{"formula": "GdPtSi", "sg": "I41md", "xc": "DFT (PBEsol)", "a-axis lattice constant [Å]": 4.086, "lattice constant c [Å]": 14.32, "D_calc [g/cm³]": 10.56, "average distance from each atom to its closest neighbor [Å]": 2.616}
{"formula": "TaNbV2O6", "sg": "R3", "case": "spins ferromagnetic", "xc": "rMS-RPBEl", "remark": "doubtful: it includes the strain energy of another functional's geometry", "formation energy per atom [eV atom⁻¹]": -2.16}
{"formula": "Ag3Cu7", "sg": "C2/m", "xc": "PET-MAD-S 1.6 (machine-learned potential)", "formation energy per atom [eV atom⁻¹]": 0.10}
{"formula": "Pb3Zn3S2Se4", "sg": "Cm", "xc": "HSEsol", "theoretical bandgap [eV]": 1.53}